Simulation summary

| formula | system | functional | remark | result |
|---|---|---|---|---|
| amorphous In-Ga-Zn oxide (In:Ga:Zn = 1:3:6) | O atom (bonded to 2 Ga and 1 Zn at 1.82 to 2.04 Å) (the higher in coupling of 2 such), defect-free, quenched sample 1 | HSE06 on r2SCAN geometries | such values missed their lab check; a learned potential made the glass | nuclear quadrupole coupling constant C_Q of ¹⁷O 5.71 MHz |
| non-crystalline InGaZnO4 | O atom (bonded to 3 In and 1 Ga; 2.89 Å from the defect) at an O vacancy holding one H (charge +1; as H on metal; the missing O was bonded to 1 In and 3 Ga; nearest metals Ga at 2.0 Å, Ga at 2.3 Å, Ga at 2.4 Å, In at 2.5 Å and Ga at 3.7 Å) | r²SCAN | such values missed their lab check; a learned potential made the glass; the sign means little, as η is near 1 | nuclear quadrupole coupling constant C_Q of ¹⁷O -2.72 MHz; quadrupole asymmetry parameter η 0.96 |
| amorphous Ga2O3 | O atom (bonded to 3 Ga; 3.41 Å from the defect) at interstitial H (charge -1; as H on metal; nearest metals Ga at 1.6 Å, Ga at 2.2 Å, Ga at 2.5 Å, Ga at 2.6 Å and Ga at 3.2 Å) | HSE06 on r2SCAN geometries | such values missed their lab check; a learned potential made the glass; usually not the lowest form at this charge; includes a lasting rearrangement of the glass | nuclear quadrupole coupling constant C_Q of ¹⁷O 5.84 MHz |
| amorphous In-Ga-Zn-O (In:Ga:Zn = 1:1:2) | O atom (bonded to 1 Ga and 2 Zn; 3.30 Å from the defect) at an O vacancy (charge 0; the missing O was bonded to 2 Ga and 1 Zn; nearest metals Ga at 1.5 Å, Ga at 1.8 Å, Ga at 3.2 Å, Zn at 3.3 Å and Zn at 3.4 Å) | LAK on r2SCAN geometries | such values missed their lab check; a learned potential made the glass; includes a lasting rearrangement of the glass | nuclear quadrupole coupling constant C_Q of ¹⁷O 5.61 MHz |
| amorphous In-Ga-Zn-O (In:Ga:Zn = 3:1:1) | O atom (bonded to 3 In and 1 Zn; 3.90 Å from the defect) at interstitial H (charge +1; as a hydroxyl; nearest metals In at 2.6 Å, In at 2.6 Å, In at 3.0 Å, Ga at 3.2 Å and In at 3.8 Å) | r²SCAN | such values missed their lab check; a learned potential made the glass | nuclear quadrupole coupling constant C_Q of ¹⁷O -1.96 MHz; quadrupole asymmetry parameter η 0.11 |
| amorphous In-Ga-Zn-O (In:Ga:Zn = 2:2:1) | O atom (bonded to 2 In and 1 Ga; 2.80 Å from the defect) at interstitial H (charge -1; as a hydroxyl; nearest metals Ga at 2.3 Å, In at 2.7 Å, Ga at 2.9 Å, In at 2.9 Å and Ga at 2.9 Å) | HSE06 on r2SCAN geometries | such values missed their lab check; a learned potential made the glass; metals trap two of the electrons, and in HSE06 such forms are almost never as stable as charge +1 | nuclear quadrupole coupling constant C_Q of ¹⁷O 5.67 MHz |
| amorphous In-Ga-Zn-O (In:Ga:Zn = 4:1:1) | O atom (bonded to 3 In and 1 Ga at 1.96 to 2.28 Å), undefected host, quenched structure no. 3 | LAK on r2SCAN geometries | such values missed their lab check; a learned potential made the glass | nuclear quadrupole coupling constant C_Q of ¹⁷O -1.68 MHz |
| In-Zn-O in the amorphous phase (In:Zn at. ratio 1:1) | O atom (bonded to 4 In at 2.16 to 2.48 Å), undefected host, quenched structure no. 2 | r2SCAN with semicore states | such values missed their lab check; a learned potential made the glass | nuclear quadrupole coupling constant C_Q of ¹⁷O 2.90 MHz |
| amorphous In-Ga-Zn-O (In:Ga:Zn = 2:1:1) | O atom (bonded to 1 In, 1 Ga and 1 Zn at 1.94 to 2.06 Å), undefected host, quenched structure no. 1 | LAK on r2SCAN geometries | such values missed their lab check; a learned potential made the glass | nuclear quadrupole coupling constant C_Q of ¹⁷O 4.37 MHz |
| amorphous In-Ga-Zn-O (In:Ga:Zn = 1:2:1) | O atom (bonded to 1 In and 2 Ga at 1.85 to 2.14 Å), undefected host, quenched structure no. 2 | r²SCAN | such values missed their lab check; a learned potential made the glass | nuclear quadrupole coupling constant C_Q of ¹⁷O 5.37 MHz; quadrupole asymmetry parameter η 0.23 |
| amorphous In-Ga-Zn oxide (In:Ga:Zn = 1:3:2) | O atom (bonded to 1 In and 2 Ga at 1.86 to 2.18 Å), defect-free, quenched sample 3 | r²SCAN | such values missed their lab check; a learned potential made the glass | nuclear quadrupole coupling constant C_Q of ¹⁷O 4.54 MHz; quadrupole asymmetry parameter η 0.33 |
| amorphous In-Ga-Zn-O (In:Ga:Zn = 5:1:3) | O atom (bonded to 3 In and 1 Zn; 3.02 Å from the defect) at an O vacancy (charge 0; the missing O was bonded to 4 In; nearest metals In at 1.7 Å, In at 1.9 Å, In at 2.1 Å, In at 2.6 Å and Zn at 3.2 Å) | LAK on r2SCAN geometries | such values missed their lab check; a learned potential made the glass; it may ionize in a larger cell | nuclear quadrupole coupling constant C_Q of ¹⁷O 2.59 MHz |